Calculated properties

| compound | method | distance to the nearest Ru atom (at its lowest site) [Å] | height above the clean surface's outermost atom (at its lowest site) [Å] | Bader charge (at its lowest site) [e] | magnitude of its Hirshfeld spin moment (at its lowest site) [μB] | energy in the hcp hollow less that in the fcc hollow [eV] |
|---|---|---|---|---|---|---|
| Au/Ru(0001) (single adatom, 3% biaxial compression) | r2SCAN+rVV10 | 2.67 | 2.20 | -0.24 | 0.00 | -0.004 |